Calculated properties

compound  symmetry  theory  remark  result
Tb2B2C3  Cmmm  r2SCAN  elastically unstable  mass density 7.52 g/cm3
monoclinic K5LiBr6 (potassium lithium bromide)  C2/m, #12  r²SCAN+rVV10  -  average QTAIM charge of K 0.83 e; average QTAIM charge of Li 0.93 e; average QTAIM charge of Br -0.85 e
WMo6  I4/mmm  r2SCAN  -  atomic volume 15.7 Å^3/atom
tetragonal intermetallic Ti2AuIn  P4/mmm, #123  r2SCAN  -  atomic volume 17.9 Å^3/atom
cubic intermetallic TiFePtAl  F-43m, #216  r2SCAN  -  theoretical energy band gap 0.00 eV
monoclinic Yb2IrGe2 (ytterbium iridium germanide)  C2/m, #12  r2SCAN  -  imaginary dielectric function ε_2 (interband only) at 0.5 eV 46; imaginary dielectric function ε_2 (interband only) at 0.75 eV 35; imaginary dielectric function ε_2 (interband only) at 1 eV 28; imaginary dielectric function ε_2 (interband only) at 1.25 eV 21; imaginary dielectric function ε_2 (interband only) at 1.5 eV 18; imaginary dielectric function ε_2 (interband only) at 2 eV 15
orthorhombic intermetallic BaSr2Al2Sn2  Immm, #71  r2SCAN  -  shortest Al–Al distance 2.57 Å; Al–Sn nearest-neighbor distance 2.75 Å; Sr–Al nearest-neighbor distance 3.49 Å; Ba–Al nearest-neighbor distance 3.66 Å
orthorhombic TiNb2Ge6 (titanium niobium germanide)  C222, #21  r2SCAN  -  ρλ along the worst axis 25.3 ×10⁻¹⁶ Ω m²
rhombohedral intermetallic BaZnGa2  R-3m, #166  r2SCAN  -  V_zz at the Ba nucleus -2.40 ×10²¹ V/m²; Ba-site field-gradient asymmetry parameter 0.00; absolute value of eQV_zz/h at the barium nucleus 13.7 MHz; maximum barium nuclear quadrupole resonance (NQR) frequency 6.85 MHz; V_zz at the Zn nucleus 4.25 ×10²¹ V/m²; Zn-site field-gradient asymmetry parameter 0.00
Na3PuSb2Te6  C2/m  r²SCAN+rVV10  -  magnetic polarization J 0.15 T
monoclinic Pb3Ga10GeO20  C2/m, #12  r2SCAN  -  average QTAIM atomic volume of Pb 23.0 Å^3; average QTAIM atomic volume of Ga 8.4 Å^3; average QTAIM atomic volume of Ge 6.1 Å^3; average QTAIM atomic volume of O 14.2 Å^3
monoclinic K2CdHfSe4 (potassium cadmium hafnium selenide)  P2/m, #10  r²SCAN+rVV10  -  m_e*[010] 0.22 m0; m_e* along [101] 1.2 m0